Computed values

orthorhombic AgO7Se2Ta (space group #63) by r2SCAN and r2SCAN+rVV10 → static dielectric constant 25.1